Calculated properties

When a (110)-oriented Ti4CrBi2 surface in I4/mcm (non-spin-polarized) is calculated with r2SCAN meta-GGA, the surface energy is 0.97 J/m2.